Calculated properties

## Ge$_{2}$Ga$_{2}$Te$_{5}$ in P$\bar{3}$m1
r²SCAN results
density of states within about 0.2 eV of the Fermi level: 0.371 states/eV per atom

## TaWCSi in C2/m, +1.2% equibiaxial strain in (001)
PBE results
density of states within about 0.2 eV of the Fermi level: 0.412 states/eV per atom

## ScInP$_{2}$ in P4/mmm
r²SCAN results
density of states within about 0.2 eV of the Fermi level: 0.287 states/eV per atom
mean Fermi velocity: 5.539 10⁵ m/s

## PdZn in R-3m
PBE results
density of states within about 0.2 eV of the Fermi level: 0.366 states/eV per atom

## TaNbCN in P3m1, (0001) plane strained biaxially by +1%, remaining dimensions unchanged
PBEsol results
density of states within about 0.2 eV of the Fermi level: 0.427 states/eV per atom
mean Fermi velocity: 4.498 10⁵ m/s

## Pd$_{4}$GeSi$_{3}$ in Pm
WC results
density of states within about 0.2 eV of the Fermi level: 0.237 states/eV per atom

## GaBSb$_{2}$ in R3m
r²SCAN results
remark: doubtful
density of states within about 0.2 eV of the Fermi level: 0.025 states/eV per atom

## Ba$_{2}$LiOsO$_{6}$ in Fm$\bar{3}$m, +0.75% equibiaxial strain in (111)
PBEsol results
density of states within about 0.2 eV of the Fermi level: 0.504 states/eV per atom